DFT (PBEsol) run on BaCa8As6 (R-3, #148) finished: static k value = 16.4
DFT (r2SCAN) run on Mg4GeS5 (I4, #79) finished: static k value = 32.9
DFT (r2SCAN) run on K3SbTe3 (R3m) (remark: doubtful) finished: static k value = 8.7
DFT (PBEsol) run on LaLuV2O8 (I-4m2, #119), (001) plane strained biaxially by -0.5% finished: static k value = 13.0
DFT (PBEsol) run on Lu2C3N6 (R-3c, #167), uniaxial strain ∥ [1-100]: +1.6% finished: static k value = 8.8
DFT (PBEsol) run on Hf2ZrTiO8 (Cmm2, #35), (001) plane strained biaxially by -2.4% finished: static k value = 57.6
DFT (PBEsol) run on RbMgAsCl6 (P312, #149) finished: static k value = 9.7
DFT (PBEsol) run on KHg2InSe4 (I222, #23), sheared by +1.5% between the [100] and [010] axes finished: static k value = 11.0
DFT (PBEsol) run on ScF3 (P-3m1) finished: static k value = 21.2
DFT (PBEsol) run on SiGeSe4O12 (P-1) finished: static k value = 8.2
DFT (r2SCAN) run on Cs2Pb2BrCl5 (Cm, #8) finished: static k value = 18.4
DFT (PBEsol) run on SrSnSO6 (P312, #149) finished: static k value = 11.1
DFT (r2SCAN) run on K2ZnSiS4 (I-4, #82) finished: static k value = 8.9
r²SCAN+D3(BJ)-ATM run on KRbZnSnTe4 (I222, #23) (remark: doubtful) finished: static k value = 10.5
DFT (r2SCAN) run on HgGaAlS3Se (P1, #1), (010) plane strained biaxially by -1% finished: static k value = 10.9
DFT (PBEsol) run on LiZrRuSb (F-43m, #216) finished: static k value = 33.7
DFT (r2SCAN) run on Pb2CdS2Se (Cm) finished: static k value = 36.5
DFT (r2SCAN) run on AgInSiSe4 (I-4, #82) finished: static k value = 9.9
DFT (LDA) run on CaF2 (Fm-3m, #225) finished: static k value = 7.1 [experiment: static permittivity = 6.76 (at 0.1 MHz)]
DFT (PBEsol) run on Na2SeI4 (I4/mmm, #139) finished: static k value = 18.5
DFT (PBEsol) run on KGaSnS4 (I-4, #82), (001) plane strained biaxially by +1.5% finished: static k value = 8.2
DFT (r2SCAN) run on Ba4SSe3 (Cmmm), -2.4% biaxial strain in the (100) plane finished: static k value = 12.2
r²SCAN+D4 run on RbCa2O6I (R-3, #148) finished: static k value = 8.5
DFT (PBEsol) run on CsNaPH (P3m1, #156), at p = 2 GPa finished: static k value = 9.5
DFT (PBEsol) run on Cd2Mg4SOTe4 (C2, #5) (remark: doubtful) finished: static k value = 10.6
DFT (PBEsol) run on CsGaC2S6 (R-3) (remark: doubtful) finished: static k value = 13.2
DFT (PBEsol) run on MgIn2SeSTe2 (P1, #1) (remark: doubtful) finished: static k value = 11.1
DFT (PBEsol) run on ScAlO3 (P21/m), -3% biaxial strain in the (100) plane finished: static k value = 9.8
DFT (r2SCAN) run on ZrMo2O8 (Pmn21, #31), +1.6% equibiaxial strain in (001), other strain components zero finished: static k value = 11.9
DFT (PBEsol) run on GaNbO4 (F-43m, #216), uniaxial strain ∥ [110]: +0.75% finished: static k value = 4.3
DFT (PBEsol) run on LiAgAl2Te2Se2 (C2, #5) finished: static k value = 9.2
DFT (r2SCAN) run on CaMgSi2P4 (I-4, #82) finished: static k value = 14.2